Computed values

crystal & method & shortest bond from adsorbate Al to surface Al [Å] & shortest bond from adsorbate Al to surface Zr [Å] & shortest bond from adsorbate N to surface Al [Å] & longest Al-N bond length within the adsorbate [Å] & longest C-N bond length within the adsorbate [Å] \\
\hline
Al(N(CH3)2)3 adsorbed on Al-terminated D023-ZrAl3(110) & rev-vdW-DF2 & 2.86 & 3.03 & 2.01 & 2.05 & 1.49 \\